Computed values

Task: estimate the vdW-DF2 result for O3 on unpassivated, bare Cu(110) (molecular adsorbate, areal density 0.93 nm⁻²) (remark: at best metastable, as a reacted form is lower in r2SCAN+rVV10).
Answer: minimum O-Cu distance between adsorbate O and surface Cu 1.99 Å

Q: What does LAK with a full core hole on r2SCAN geometries give for an O atom (neighbours Ga at 1.80 Å (which has 4 O), Ga at 1.91 Å (6 O), Ga at 1.94 Å (6 O)) in In-Ga-O in the amorphous phase (In:Ga at. ratio 1:5) (pristine structure from quench run 2, 1 eV line broadening, absolute energy scale set by the measured peak of ZnO) (remark: not checked against measurements; a learned potential made the glass)?
A: The O K-edge XAS peak cross-section (1st of 2 peaks) is 1.02 Mb and the O K-edge absorption cross section at the 2nd of 2 peaks is 1.10 Mb.

Task: estimate the r2SCAN result for an In atom (bonded to 5 O and 1 H; to 6 O without the defect; 1.97 Å from the defect) at an O vacancy holding one H (charge +1; as H on metal; the missing O was bonded to 2 In, 1 Ga and 1 Zn; nearest metals Zn at 2.0 Å, In at 2.2 Å, In at 2.3 Å, Ga at 2.5 Å and In at 3.3 Å) in a-In–Ga–Zn–O with cation ratio In:Ga:Zn = 1:2:1 (remark: such values missed their lab check, which had only other elements; a learned potential made the glass).
Answer: indium-115 quadrupolar coupling C_Q 163 MHz and η_Q 0.64

Q: What does HSE06 on r2SCAN geometries give for an In atom (bonded to 6 O; to 5 O without the defect; 3.61 Å from the defect) at interstitial H (charge -1; as H on metal; nearest metals Ga at 1.6 Å, In at 2.4 Å, In at 3.1 Å, In at 3.3 Å and Ga at 3.6 Å) in amorphous In-Ga oxide (In:Ga = 3:1) (remark: such values missed their lab check, which had only other elements; a learned potential made the glass; usually not the lowest form at this charge; includes a lasting rearrangement of the glass)?
A: The indium-115 quadrupolar coupling C_Q is 226 MHz.

Q: What does r2SCAN ΔSCF on HSE06 geometries give for an O atom (bonded to 1 H at 1.00 Å, 1 Zn at 1.97 Å, 1 Ga at 2.02 Å and 1 In at 2.35 Å; bonded to the added H; 1.6 Å into the amorphous In3GaZn2O8 from the interface) at an O vacancy with added H (charge +3; 0.9 Å into the amorphous In3GaZn2O8 from the interface) in a stack of amorphous Al2O3 film on amorphous In3GaZn2O8 (remark: atoms' shifts narrowly missed their lab check; one small model of the interface; includes a wider rearrangement of the stack; atoms move off their sites; the passivant doesn't stay bonded at the defect)?
A: The O 1s BE shift (reference: mean peak position inside the amorphous In3GaZn2O8, defect absent) is 2.11 eV.

Q: What does HSE06 give for a Sr–N defect pair (Sr(Hf)–N(O)) in monoclinic HfO2 (charge-state-specific ground-state geometry) (remark: not checked against measurements)?
A: The formation energy change ΔE_form at the VBM for defect charge +3 and a -1.5% hydrostatic change in cell volume is 254 meV, the formation energy change ΔE_form at the VBM for defect charge +3 and a +1.5% hydrostatic change in cell volume is -294 meV, the E_form(ε_biax = -2%) − E_form(ε_biax = 0), (001) plane, q = +3, E_F = E_V is 312 meV, the E_form(ε_biax = +2%) − E_form(ε_biax = 0), (001) plane, q = +3, E_F = E_V is -571 meV, the formation energy relative to the unstrained crystal at -1% strain under [100] uniaxial stress, charge +3, Fermi energy at the valence band edge is 26 meV and the formation energy relative to the unstrained crystal at +1% strain under [100] uniaxial stress, charge +3, Fermi energy at the valence band edge is -58 meV.

Task: estimate the RPBE result for volume diffusion of germanium in ruthenium (remark: the same calculation in r2SCAN missed its lab check).
Answer: Q (formation + migration) 4.16 eV

Q: What does RPBE//r2SCAN+rVV10 give for the etch step CH2F2(g) → CH2F (on 1 O and 1 Ti) + F (on 1 Ti) (CH2F2 breaking its C-F bond) on tetragonal SrTiO3(001) exposing a bare TiO2 surface plane (A = 1.21 nm² per surface cell) (remark: not checked against measurements)?
A: The activation energy from the adsorbed state is 1.27 eV, the transition state energy with respect to the separated reactants is 1.38 eV, the activation barrier in the reverse direction is 2.78 eV and the effective activation energy E_a,eff (largest uphill climb from any state to a later one) is 1.38 eV.

Task: estimate the r2SCAN+rVV10 result for the Zn_3 cluster on H-terminated 4H-SiC(0001) (one H per top-layer Si atom) (unreacted on the surface) (remark: this method missed its lab check; the heaped form may be barely stable, or a saddle).
Answer: energy of the heaped or upright form relative to the flat-lying form 0.22 eV

Q: What does LAK on r2SCAN geometries give for a Zn atom (bonded to 4 O at 1.89 to 2.00 Å) in a-In–Ga–Zn–O with cation ratio In:Ga:Zn = 1:1:2 (undefected host, quenched structure no. 8) (remark: such values missed their lab check; a learned potential made the glass)?
A: The ⁶⁷Zn quadrupole coupling C_Q (eQV_zz/h) is -18.1 MHz.

Task: estimate the PW6B95-D3(BJ)//ωB97X-D3(BJ) result for a gas-phase ligand-exchange intermediate for RhCl3 + Al(N(CH3)2)3 → Rh(N(CH3)2)Cl2 + Al(N(CH3)2)2Cl (spin multiplicity 1, containing both the breaking and the forming bonds) (remark: not checked against measurements; a ground state's spin is unsure).
Answer: enthalpy relative to the separated reactants at 298 K -359.2 kJ mol⁻¹

Task: estimate the rev-vdW-DF2 result for the reaction Si2H6* + F* → SiH3SiH2* + HF* on Mo(321) precovered with 10.8 F per nm² (1.11 nm² cell) (remark: not checked against measurements; an adsorbate has partly split; an adsorbed state may be short-lived; it may split as it lands).
Answer: reaction energy relative to isolated adsorbed species, without coadsorbate interactions 0.73 eV

Q: What does HSE06 give for a Zr–Ge defect pair (Zr(Y)–Ge(Y)) in cubic Y2O3 (charge +1, spin 1/2, on the Y site with 6 O at a mean 2.28 Å and the Y site with 6 O at a mean 2.28 Å, about C1 symmetry, nucleus: Y with 6 O at 2.22 to 2.37 Å, 3.81 Å from the atom with the most spin) (remark: this charge is never the stable one; the isotropic part lacks core polarization)?
A: The yttrium-89 principal hyperfine coupling closest to zero is -6.72 MHz, the intermediate-magnitude principal component of A(⁸⁹Y) is -6.76 MHz and the largest-magnitude principal component of A(⁸⁹Y) is -8.66 MHz.

Q: What does r2SCAN on r2SCAN+rVV10 geometries give for a surface Ga atom (bonded to 3 O, and to N of the adsorbate; 1.0 Å below the adsorbate-free surface's top heavy atom) beside reacted Zr(NEtMe)4 (turned into C12H33N4Zr (with H from the slab, on Ga and O)) on amorphous InGaZnO4 with 6.9 OH per nm² (coverage 0.43 per nm²) (remark: one small patch, and a learned potential made the glass; the surface is metastable, as it has a lower form; other products may be lower)?
A: The atoms-in-molecules (AIM) charge on Ga in the ground state is 1.83 e and the q_Bader(Ga) with the core hole (hole charge included) is 2.20 e.

Q: What does r2SCAN molecular dynamics give for one impact of a neutral 25 eV Ar atom on α-quartz SiO2(0001) with 9.7 geminal silanols per nm² after substituting F for 6.3 OH per nm² (normal incidence, impact line 0.42 Å from a top F atom and 1.70 Å from a H atom 0.1 Å below the top, slab at 0 K) (remark: not checked against measurements; one trajectory, not a mean)?
A: The polar emission angle of reflected argon, measured from the target normal is 29 degrees and the total scattering angle of reflected Ar with respect to the incident beam direction is 151 degrees.

Q: What does HISS + transition-state theory with a kT/h prefactor give for an intact Si-Si bond near the interface of SiO2 atop strain-relaxed Si0.25Ge0.75(001) (0.7 Å into the Si0.25Ge0.75 from interface 2, total charge 0, reaction: Si-Si + HF → Si-F + H-Si) (remark: one path at one site in one model; not checked against measurements)?
A: The log10 of the ZPE-corrected forward rate constant in s⁻¹ at 125 °C is -10.0, the log10 of the ZPE-corrected forward rate constant in s⁻¹ at 400 °C is -0.4, the log10(k_reverse [s⁻¹]) at 125 °C, incl. ZPE is -11.2 and the log10(k_reverse [s⁻¹]) at 400 °C, incl. ZPE is -1.1.

Task: estimate the optB88-vdW on rev-vdW-DF2 geometries result for an ordered monolayer of the alkyne C6H10 (Si-H* + R-C≡CH → Si-CH=CHR*, R = butyl) on Si(110), with one H on each top Si atom (4.79 molecules per nm², 2 per cell) (remark: this kind of calculation missed its lab check; such changes were mostly too negative).
Answer: work function shift ΔΦ on coating (vacuum-level step, excluding band bending) -1.08 eV

Q: What does r2SCAN+rVV10//rev-vdW-DF2 give for the reaction Sc(Me-amd)Cp2* → Sc(Me-amd)(Cp)* + (Cp)* on Al/Sc-terminated Al3Sc(111) precovered with 10.3 Sc per nm² (2.03 nm² cell, Me-amd: N,N'-dimethylacetamidinate) (remark: the same calculation in rev-vdW-DF2 missed its lab check on clean surfaces' barriers; may include the slab's own magnetism; the program warned about an electronic state; an adsorbate's ring lies on the surface, and has nearly left its metal; an adsorbed state may be short-lived; it may split as it lands; the path may rise further; only an estimate, as no saddle converged; the top lies below the separated reactants or products)?
A: The activation energy from the adsorbed reactant is -0.06 eV.

Q: What does r2SCAN+rVV10 give for a neutral S atom on Ge's site in clean Ge(001)-2×1 at an in-plane strain of −3.0% (lateral cell area of 1.20 nm²) (remark: this method missed its lab check)?
A: The ΔE(9→top), negative when favorable is -3.19 eV, the E_seg, 9th → 2nd layer (negative if favorable) is -1.79 eV, the segregation energy from the ninth to the third atomic layer (under a dimer row), negative if favourable is -1.49 eV, the E(layer 4, between dimer rows) − E(layer 9) is -0.55 eV and the E(layer 6) − E(layer 9) is -0.18 eV.

Task: estimate the RPBE//rev-vdW-DF2 result for the cleavage of CH2CCHN* into CH2CCN* and H* on the Al/Cu-terminated (101) surface of θ-phase CuAl2 (remark: not checked against measurements; the surface itself rearranges).
Answer: reaction energy relative to isolated adsorbed species, without coadsorbate interactions 0.37 eV

Q: What does r2SCAN on HSE06 geometries give for a Be–Be defect pair (Be(B)–Be(B)) in h-BN (P6_3/mmc) (at the measured lattice, charge 0, spin 1, about C1 symmetry, nucleus: N with 2 B at 1.42 to 1.43 Å and 1 Be at 1.60 Å, 2.54 Å from the atom with the most spin)?
A: The quadrupolar coupling constant C_Q for nitrogen-14 is -1.33 MHz and the atomic spin population (Voronoi partitioning) is 0.176 electrons.

Q: What does r2SCAN-D4/SMD//B3LYP-D4 give for the aqueous cleavage of the Sn-O bond of Sn(OH)3-OSi(OH)3 (a cluster model of a silicate of Sn) by H2O2 (keeping its O-O bond) (3 further explicit waters, etchant at 1 mol/L, a path on which the metal first binds the new group) (remark: this method missed its lab check; includes the metal's uptake of water; the metal may hold too few waters; forms with a further bridge, which can be much lower, were left out)?
A: The Gibbs free energy of the product complex relative to the separated reactants at 25 °C is -35.4 kJ mol⁻¹.

Task: estimate the rev-vdW-DF2 result for the surface reaction Al(hfac)(CH3)2(a) → Al(CH3)2(a) + hfac(a) on Rh(211) (hfac: hexafluoroacetylacetonate) (remark: this method puts whole depositions too far uphill).
Answer: reaction energy relative to isolated adsorbed species, without coadsorbate interactions 0.20 eV

Task: estimate the r2SCAN-D4//ωB97X-D3(BJ) result for the gas-phase oxidative addition IrCp(CO) + Cl2 → IrCpCl2(CO) (remark: the same calculation in ωB97M-V missed its lab check on transition metals' reaction enthalpies; strong spin-orbit coupling is left out).
Answer: enthalpy change from reactants to products at 298 K -397.5 kJ mol⁻¹